* an isolated pair of neutral H and Sb atoms, lowest electronic state found, relative to the separate atoms: scalar-relativistic ωB97M-V (remark: not checked against measurements) interatomic potential at 1.2 Å 1.463 eV, interatomic potential at 1.3 Å -0.429 eV, interatomic potential at 1.4 Å -1.582 eV
* pair of neutral Cl and Cd atoms in vacuum, lowest electronic state found, relative to the separated-atom limit: scalar-relativistic PBE0 (remark: not checked against measurements) interatomic potential at 0.25 Å 8631.4 eV, interatomic potential at 0.3 Å 5758.9 eV, interatomic potential at 0.35 Å 3961.4 eV, interatomic potential at 0.4 Å 2769.0 eV, interatomic potential at 0.5 Å 1478.8 eV, interatomic potential at 0.6 Å 866.1 eV
* an isolated pair of neutral Cl atoms, lowest electronic state found, relative to the separate atoms: scalar-relativistic Hartree-Fock (remark: not checked against measurements) interatomic potential at 1 Å 80.94 eV, interatomic potential at 1.1 Å 50.13 eV, interatomic potential at 1.2 Å 30.44 eV, interatomic potential at 1.3 Å 18.00 eV, interatomic potential at 1.4 Å 10.18 eV, interatomic potential at 1.5 Å 5.312 eV
* pair of neutral As and Sb atoms in vacuum, lowest electronic state found, relative to the separated-atom limit: scalar-relativistic PBE0 (remark: not checked against measurements) interatomic potential at 0.7 Å 819.8 eV, interatomic potential at 0.8 Å 500.8 eV, interatomic potential at 0.9 Å 305.5 eV, interatomic potential at 1 Å 189.3 eV, interatomic potential at 1.1 Å 120.1 eV, interatomic potential at 1.2 Å 77.56 eV
* an isolated pair of neutral Cr and Ge atoms, lowest electronic state found, relative to the separate atoms: scalar-relativistic ωB97M-V (remark: not checked against measurements) interatomic potential at 2 Å -0.203 eV, interatomic potential at 2.2 Å -1.066 eV
* pair of neutral Mo and Ta atoms in vacuum, lowest electronic state found, relative to the separated-atom limit: scalar-relativistic PBE0 (remark: not checked against measurements) interatomic potential at 0.8 Å 603.2 eV, interatomic potential at 0.9 Å 355.4 eV, interatomic potential at 1 Å 210.5 eV
* an isolated pair of neutral Cl and Ar atoms, lowest electronic state found, relative to the separate atoms: scalar-relativistic LDA (remark: not checked against measurements) interatomic potential at 0.45 Å 976.7 eV, interatomic potential at 0.5 Å 735.8 eV, interatomic potential at 0.6 Å 449.9 eV, interatomic potential at 0.7 Å 296.5 eV, interatomic potential at 0.8 Å 199.7 eV, interatomic potential at 0.9 Å 130.2 eV
* pair of neutral Ne and V atoms in vacuum, lowest electronic state found, relative to the separated-atom limit: scalar-relativistic r²SCAN (remark: not checked against measurements) interatomic potential at 0.4 Å 1001.8 eV, interatomic potential at 0.45 Å 713.4 eV, interatomic potential at 0.5 Å 512.0 eV, interatomic potential at 0.6 Å 278.7 eV
* pair of neutral Mn and Cu atoms in vacuum, lowest electronic state found, relative to the separated-atom limit: scalar-relativistic Hartree-Fock (remark: not checked against measurements) interatomic potential at 1.2 Å 36.69 eV, interatomic potential at 1.3 Å 24.20 eV, interatomic potential at 1.4 Å 16.10 eV, interatomic potential at 1.5 Å 10.90 eV, interatomic potential at 1.6 Å 7.463 eV, interatomic potential at 1.8 Å 3.498 eV
* pair of neutral Mo and Re atoms in vacuum, lowest electronic state found, relative to the separated-atom limit: scalar-relativistic ωB97M-V (remark: not checked against measurements) interatomic potential at 0.35 Å 10527.3 eV, interatomic potential at 0.4 Å 7215.6 eV, interatomic potential at 0.45 Å 5039.3 eV, interatomic potential at 0.5 Å 3548.6 eV, interatomic potential at 0.6 Å 1886.7 eV, interatomic potential at 0.7 Å 1078.7 eV
* pair of neutral Fe and La atoms in vacuum, lowest electronic state found, relative to the separated-atom limit: scalar-relativistic r²SCAN (remark: not checked against measurements) interatomic potential at 0.7 Å 659.5 eV, interatomic potential at 0.8 Å 388.0 eV, interatomic potential at 0.9 Å 226.1 eV
* pair of neutral Zr and Ba atoms in vacuum, lowest electronic state found, relative to the separated-atom limit: scalar-relativistic CCSD(T) (remark: not checked against measurements) interatomic potential at 0.35 Å 8521.6 eV, interatomic potential at 0.4 Å 5857.9 eV, interatomic potential at 0.45 Å 4215.0 eV, interatomic potential at 0.5 Å 3134.8 eV, interatomic potential at 0.6 Å 1802.9 eV, interatomic potential at 0.7 Å 1053.2 eV